{"formula": "an adlayer of atomic Cl on Al-terminated D023-ZrAl3(110)", "case": "1.47 nm² cell", "xc": "r2SCAN+rVV10//rev-vdW-DF2", "remark": "not checked against measurements", "ΔEf per adsorbate at 9.5 nm^-2 vs. Cl2(g), mean [eV]": -2.40, "ΔEf per adsorbate at 10.2 nm^-2 vs. Cl2(g), mean [eV]": -2.36}